DFT results

Compound; Space group; Case; Functional; Remark; Ir-rich equilibrium activation enthalpy of diffusion via V_Ir, with its most stable site as the zero of energy [eV]; Equilibrium activation energy Q for diffusion via Ir vacancies in the O-rich limit, measured from its lowest-energy site [eV]
tetragonal IrO2 (iridium dioxide); P4_2/mnm, No. 136; rhodium impurity atoms dissolved, rich limits from the elemental reference phases or the onset of spontaneous vacancy formation, neglecting secondary compound phases; PBEsol on r2SCAN geometries; the same calculation in r2SCAN missed its lab check; 7.49; 4.83